Calculated properties

At the PET-OMAD-S+D3(BJ) (machine-learned potential) level, tetragonal HfTiZr2O8 (I-42m, No. 121) ((100) biaxial strain, ε = +2%) shows an energy relative to the unstrained cell of 9.779 meV/atom and a mean in-plane stress, positive in tension of 6.938 GPa. At the PBE+D3(BJ) level, orthorhombic SrPbAsBr (Pmm2, No. 25) (remark: doubtful) shows an electron effective mass of 0.74 m_e. According to WC, cubic AuAg2In (Fm-3m, No. 225) (external pressure of 3 GPa) has a volume of 17.5 Å³/atom. At the r2SCAN+D3(BJ) level, orthorhombic InCuO (Cmme, No. 67) (remark: doubtful) shows a density of states within about 0.2 eV of the Fermi level of 0.107 states/eV per atom.